Q: What does PBEsol ΔSCF on r2SCAN geometries give for a Si atom (bonded to 2 O at 1.63 to 1.73 Å, 1 C at 1.74 Å and 1 N at 1.83 Å; bonded to the added C; 1.9 Å into the amorphous SiO2 from the electrode's outer plane) at C on O's site (2.7 Å into the amorphous SiO2 from the electrode's outer plane) in a stack of amorphous SiO2 between TiN(001) electrodes with 1.7 more O per nm² (remark: atoms' shifts narrowly missed their lab check; one small model of the interface; atoms move off their sites; the oxide's binding energies are probably too high)?
A: The XPS binding energy of Si 2p with respect to the Fermi level, calibrated to a single experimental line is 101.62 eV.

Task: estimate the r2SCAN result for an In atom (bonded to 5 O; 3.05 Å from the defect) at interstitial H (charge +1; as a hydroxyl; nearest metals In at 2.7 Å, In at 2.7 Å, In at 2.8 Å, In at 3.1 Å and In at 3.3 Å) in amorphous In2O3 (remark: such values missed their lab check, which had only other elements; a learned potential made the glass; includes a lasting rearrangement of the glass).
Answer: QCC C_Q for In-115 -194 MHz and quadrupolar asymmetry 0.78

Q: What does transition-state theory on optB88-vdW//r2SCAN+rVV10 (no better than guessing on published processes) give for the initial uptake of HfCl4 after the inhibitor 3-hexyne (100 Pa; a layer with a one-molecule gap in each cell wherever it stays) on bare Cu(111) versus AlN(0001), with NH2 on three in four of the top Al atoms and NH3 on the rest (P_prec = 10 Pa) (remark: r2SCAN+rVV10 missed its lab check on sticking probabilities; first steps on ideal surfaces, not a film's selectivity; the limits are for a further step that takes 1 s or no time; this approach missed its lab check on selectivity)?
A: The lower limit of log10 of the uptake-rate ratio Cu(111)/AlN at 150 °C is -8.0, the lower limit of log10 of the uptake-rate ratio Cu(111)/AlN at 250 °C is -9.3, the lower limit of log10 of the uptake-rate ratio Cu(111)/AlN at 350 °C is -9.6, the upper limit of log10(R_Cu(111)/R_AlN) for uptake at 150 °C is 0.0, the upper limit of log10(R_Cu(111)/R_AlN) for uptake at 250 °C is 0.3 and the upper limit of log10(R_Cu(111)/R_AlN) for uptake at 350 °C is 0.9.

Q: What does transition-state theory on rev-vdW-DF2//r2SCAN+rVV10 give for the reaction [C4H9S]* + HfCp(OMe)3 → OMe* + [C4H9S]Hf(C5H5)(OMe)2 (HfCp(OMe)3 = (cyclopentadienyl)trimethoxohafnium) at a full inhibitor layer of butanethiol (bound by BuSH → C4H9S* + ½ H2; 5.7 per nm²) on Ru(0001) (clean surface) (1.57 nm² supercell, gas pressure 10 Pa) (remark: not checked against measurements; from a constrained structure, not a true saddle; the final products' energy is unknown; with estimated vibrations)?
A: The log₁₀ of the net reaction rate per surface site (s⁻¹) at 150 °C, side reactions ignored is -81.6, the log₁₀ of the net reaction rate per surface site (s⁻¹) at 250 °C, side reactions ignored is -67.2 and the log₁₀ of the net reaction rate per surface site (s⁻¹) at 350 °C, side reactions ignored is -57.4.

Q: What does r2SCAN give for a Ga atom (bonded to 4 O; 2.37 Å from the defect) at interstitial H (charge +1; as a hydroxyl; nearest metals Ga at 2.4 Å, Ga at 2.6 Å, Zn at 2.6 Å, Zn at 2.9 Å and Ga at 3.0 Å) in low-density amorphous structure of InGaZnO4 at 5.53 grams per cubic centimetre (remark: not checked against measurements; a learned potential made the glass; without the cell's charged background, about 0.2 eV higher per unit of positive charge; with the core hole its sign may differ)?
A: The initial-state Ga 1s core-level shift (CLS) from the mean Ga binding energy in the defect-free film is 0.46 eV and the defect-induced initial-state shift in the Ga 1s binding energy of the same atom is 0.48 eV.

Q: What does transition-state theory on RPBE give for one Mo atom adsorbed on two Cu monolayers grown pseudomorphically on Co(0001) (remark: not checked against measurements; the added element's arrangement is assumed; only a scale, as the barrier is under 3 kT)?
A: The site-to-site jump frequency per path along the easiest direction at 25 °C is 8.5e+11 s⁻¹, the site-to-site jump frequency per path along the easiest direction at 100 °C is 9.3e+11 s⁻¹, the site-to-site jump frequency per path along the easiest direction at 250 °C is 1e+12 s⁻¹ and the site-to-site jump frequency per path along the easiest direction at 400 °C is 1.1e+12 s⁻¹.

Q: What does HISS give for the N dopant at the O site of amorphous In-Ga-O with cation ratio In:Ga = 3:1 (relative to half a molecule each of N2 and O2, electron chemical potential at the CBM, O site originally bonded to In at 2.14, 2.19 and 2.28 Å) (remark: a learned potential made the glass; not checked against measurements, and a related check on crystals missed; a single hole may be bound too weakly; one site in one model)?
A: The charged-state formation energy (q = 0) is 4.82 eV.

Q: What does r2SCAN on r2SCAN+rVV10 geometries give for reacted SiMe3(NHSiMe3) (split into C5H16NSi2 (on W) and CH3 (on W)) on bare W(110) slab (adsorbed at a surface density of 0.88 × 10¹⁴ per cm²) (remark: other products may be lower)?
A: The Φ_(surface+adsorbate) is 3.59 eV.

Task: estimate the HSE06 on r2SCAN geometries result for zinc-blende SiC (3C, F-43m) containing 7.6×10²⁰ Bi atoms/cm³ in place of 1.56% of the Si atoms (without spin-orbit coupling, periodic arrangement of neutral dopant atoms, undoped bulk r2SCAN cell dimensions) (remark: this method missed its lab check).
Answer: E_F − E_V 2.630 eV, electron optical effective mass 0.336 m₀ and unscreened free-carrier plasma energy 1.76 eV

Q: What does rev-vdW-DF2//r2SCAN+rVV10 give for the etch step CF4(g) → CF3 (on 1 Ga and 1 N) + F (on 1 Ga) (CF4 breaking its C-F bond) on bare (10-10)-oriented GaN substrate (simulation box with 0.99 nm² in-plane area) (remark: not checked against measurements)?
A: The initial-state adsorption energy E_ad (negative for binding) is -0.20 eV and the product energy minus the sum of the isolated reactant energies is -2.58 eV.

Q: What does r2SCAN+rVV10//rev-vdW-DF2 give for CH3 adsorbed on an aluminum-terminated RuAl(100) slab precovered with 16.7 oxygen atoms per nm² (slab area 1.07 × 10⁻¹⁴ cm² per cell) (remark: the same calculation in rev-vdW-DF2 missed its lab check on clean surfaces; the surface itself rearranges; the layer rearranges into a lower form than its reference; an adsorbed state may be short-lived; the layer has a lower arrangement that the search missed)?
A: The surface binding energy of the adsorbate, E_b (negative if bound) is -0.83 eV and the change in adsorption energy relative to the clean surface (positive = weaker binding) is 1.29 eV.

Q: What does ωB97M-V//ωB97X-D3(BJ) give for the gas-phase dissociative electron attachment e⁻ + V(O)Me3 → VMe3 + O⁻ (remark: not checked against measurements; unsure, as CCSD(T) disagrees)?
A: The thermodynamic energy threshold E_thr at 0 K is 4.79 eV.

Task: estimate the r2SCAN+rVV10 result for the reaction C3H9OSi* + H* → C3H10OSi at a full inhibitor layer of chlorotrimethylsilane (bound by SiMe3Cl + H* → SiC3H9* + HCl; 2.5 per nm²) on OH-terminated amorphous HfO2 (6.7 OH nm⁻²) (1.19 nm² of surface per supercell) (remark: one patch of a glass that a learned potential made).
Answer: d_TS(H–O) of the bond formed in the reaction 1.11 angstrom, O–H separation at the saddle point for the bond that breaks 1.35 angstrom, O–Hf separation at the saddle point for the bond that breaks 2.19 angstrom, TS imaginary frequency (lower bound) 367 cm-1 and ΔZPE‡ -0.09 eV

Q: What does DD-RSH-CAM give for La on Zr's site in HfZrO4 (P21) (an ordered alloy) (remark: less sure for a partly filled d or f shell; the carriers may be the host's own; a charge may not be stable; this method missed its lab check)?
A: The (+1/0) level relative to the valence band maximum is 1.21 eV and the donor ionization energy (+1/0) is 5.53 eV.

Task: estimate the transition-state theory on optB88-vdW//r2SCAN+rVV10 result for the reaction HfCp(NMe2)3 → C11H22HfN3* + H* (by C-H scission; HfCp(NMe2)3 = (cyclopentadienyl)tris(dimethylamido)hafnium) at a full inhibitor layer of diethyl sulfide (bound by Et2S → C4H9S* + ½ H2; 2.7 per nm²), less one molecule per cell, on bare Cu(111) (1.48 nm² cell, gas at 10 Pa) (remark: not checked against measurements; an unconfirmed saddle; with estimated vibrations).
Answer: Arrhenius activation energy at 250 °C, relative to the adsorbed state 0.77 eV, log10[k(250 °C)/s⁻¹] for the adsorbed precursor state reacting 5.3, log10 of the reverse rate constant in s⁻¹ at 250 °C 12.1 and log10 of the reaction probability at 250 °C -3.7

Q: What does ωB97M-V//ωB97X-D3(BJ) give for gaseous TaHF (name: fluorohydridotantalum) (remark: a ground state's spin is unsure)?
A: The energy of the optimised cation relative to the vertically ionised molecule is -0.41 eV and the energy change of the anion on relaxation from the neutral geometry is -0.04 eV.

Task: estimate the r2SCAN+rVV10 with HSE06 band edges result for a Ru dopant on an As site (Ru(As)) in monoclinic diarsenic triselenide (C2/m) (Wyckoff position 4i, 6-fold coordinated by Se, average bond length 2.68 Å) (remark: such peaks were too low in GaN; this method missed its lab check on levels).
Answer: vertical emission energy for radiative hole capture by the -1 state 0.55 eV

Task: estimate the rev-vdW-DF2//r2SCAN+rVV10 result for the reaction O-H* + MoOCl4 → O-MoOCl3* + HCl at a full inhibitor layer of aniline (bound by aniline + OH* → C6H6N* + H2O; 4.5 per nm²) on OH-terminated amorphous Al2O3 (7.2 OH nm⁻²) (1.11 nm² of surface per supercell) (remark: not checked against measurements; from a constrained structure, not a true saddle; one patch of a glass that a learned potential made; the adsorbed precursor is ionized, so this holds only at about one per cell; the slab has a lower form).
Answer: activation barrier from the adsorbed state 3.43 eV

Task: estimate the ωB97M-V//PBE0-D3(BJ) result for the gas-phase reaction AlH2(iPr-amd) → AlH2(CH3) + CH3CH(CH3)NCNCH(CH3)CH3 (iPr-amd: N,N'-diisopropylacetamidinate) (remark: not checked against measurements).
Answer: heat of reaction, ΔH, at 298 K 270.9 kJ/mol

Q: What does HSE06 give for a Si vacancy near the interface of SiO2 on 4H-SiC(11-20) (interface 2, 5.3 Å deep in SiC (4H polytype), site with C coordination number 4) (remark: one site in one model; this method missed its lab check)?
A: The C-13 A_iso for the atom with the most unpaired spin in the -2 charge state is 65.8 MHz.

Task: estimate the PBEsol result for orthorhombic Rb5Cd2Tl11 (Amm2) (after r2SCAN structural relaxation, unit cell with a < c < b).
Answer: ballistic conductance per unit area across the (001) plane 0.0407 ×10¹⁵ S/m², ballistic conductance per unit area across the (100) plane 0.231 ×10¹⁵ S/m², ballistic conductance per unit area across the (010) plane 0.0517 ×10¹⁵ S/m², ballistic conductance per unit area across the (110) plane 0.221 ×10¹⁵ S/m², ballistic conductance per unit area across the (101) plane 0.213 ×10¹⁵ S/m² and ballistic conductance per unit area across the (011) plane 0.0447 ×10¹⁵ S/m²

Q: What does LAK on r2SCAN geometries give for an In atom (bonded to 5 O; 2.56 Å from the defect) at an O vacancy holding one H (charge +1; as H on metal; the missing O was bonded to 2 In and 2 Ga; nearest metals In at 2.0 Å, Ga at 2.3 Å, In at 2.3 Å, Ga at 2.4 Å and In at 2.9 Å) in non-crystalline In–Ga–Zn oxide with [In]:[Ga]:[Zn] = 3:2:1 (remark: such values missed their lab check, which had only other elements; a learned potential made the glass)?
A: The QCC C_Q for In-115 is 70 MHz.

Q: What does DD-r2SCAN give for the As-F pair (As(Si)–F(O)) in quartz (silicon(IV) oxide) (P3_221) (most stable geometry for each charge state) (remark: not checked against measurements)?
A: The V_rel (q = 0) is 27.0 Å³, the slope of the defect formation energy versus biaxial strain in the (001) plane (tensile positive) for charge state 0 is -122 meV/%, the dE_f/dε for uniaxial stress ∥ [100] (ε > 0 in tension, q = 0, min. over orientations) is -74 meV/% and the maximum ∂E_form/∂ε over orientations, uniaxial tension along [100] with lateral relaxation, charge state 0 is -25 meV/%.

Task: estimate the ωB97M-V without VV10//ωB97X-D3(BJ) result for gaseous Ga(dmae) (name: (2-dimethylaminoethoxo)gallium) (remark: not checked against measurements).
Answer: orientationally averaged static electronic polarizability 14.7 Å³

Task: estimate the RPBE result for Cu_5 on θ-TaN(0001) terminated by 1 ML NH at the next N sites (putative global minimum, unreacted with the surface) (remark: the same calculation in r2SCAN+rVV10 missed its lab check; an idealized termination).
Answer: E_b = [n E_adatom/slab − E_cluster/slab − (n − 1) E_slab]/n 0.89 eV, binding energy of one atom to the rest of the adsorbed cluster, relative to an isolated adatom (positive if bound) 1.90 eV, energy per atom relative to the bulk metal 1.32 eV, E_b/n relative to isolated gas-phase atoms (positive = bound) 1.71 eV and fragmentation energy into adsorbed clusters of 3 and 2 atoms 1.54 eV

Task: estimate the PBEsol result for Cl substituting for Ni at the coincidence interface of Si-terminated NiSi2(111) with Ti-terminated TiN(111) (A = 0.88 nm² per solute, coincidence lattice of 7:12 surface meshes, azimuthal rotation 10.9°, TiN strained by -2.8% and -2.8%) (remark: the same calculation in r2SCAN missed its lab check; an idealized interface, with no sites tried inside the TiN; the conductor would break within itself first).
Answer: Rice-Wang change in work of separation per solute atom, solute on the TiN fracture surface (negative if embrittling) -3.62 eV

Q: What does PBEsol on r2SCAN+rVV10 geometries give for perovskite BaZrO3 ((111) film at +2% biaxial strain, space group R-3c, pseudocubic axes a ≤ b ≤ c) (remark: not checked against measurements)?
A: The avg. Ba Born effective charge (BEC, aa component) is 2.73 e, the average Z*_bb(Ba) is 2.73 e, the mean barium Born dynamical charge along c is 2.73 e, the avg. Zr Born effective charge (BEC, aa component) is 6.12 e, the average Z*_bb(Zr) is 6.11 e and the mean zirconium Born dynamical charge along c is 6.11 e.

Task: estimate the r2SCAN result for cubic iridium (Fm-3m) (tensile axis ∥ [221], all other σ_ij = 0).
Answer: lateral strain ε_lat normal to the plane containing the load axis and [1-10] at 1% longitudinal tensile strain -0.3 %, lateral strain ε_lat normal to the plane containing the load axis and [1-10] at 2.5% longitudinal tensile strain -0.7 % and lateral strain ε_lat normal to the plane containing the load axis and [1-10] at 5% longitudinal tensile strain -1.3 %

Q: What does r2SCAN-D4//ωB97X-D3(BJ) give for gaseous TiCl2Br (name: bromodichlorotitanium)?
A: The vertical ionization energy is 8.75 eV.

Q: What does PW6B95-D3(BJ)//ωB97X-D3(BJ) give for the homogeneous gas-phase protolytic reaction between RuF5 and N2H4 producing Ru(NH2NH)F4 and HF (remark: the same calculation in ωB97M-V missed its lab check on transition metals' reaction enthalpies; spin-contaminated)?
A: The reaction enthalpy ΔH_r (298 K) is -195.3 kJ/mol.

Task: estimate the harmonic transition-state theory on RPBE//rev-vdW-DF2 result for TiNBr2* → TiNBr* + Br* on N/Ti-terminated TiN(100) (remark: the saddle has no imaginary mode on a rigid slab).
Answer: log10 of the rate constant of the forward reaction in s⁻¹ at 200 °C -1.0, log10 of the rate constant of the forward reaction in s⁻¹ at 300 °C 1.4, log10 of the rate constant of the forward reaction in s⁻¹ at 400 °C 3.1 and log10(k_rev/s⁻¹) at 300 °C, per site at unit coverages 8.8

Q: What does r2SCAN+rVV10 give for the etch step *AuCl + *Cl → AuCl2(g) (the Au is an adatom, and takes Cl from the terrace) on Au(111) bearing 5.2 terrace Cl per nm² (periodic surface cell, 1.16 nm² in area) (remark: not checked against measurements)?
A: The kinetic barrier is 0.19 eV and the reverse activation energy from the adsorbed products is 1.01 eV.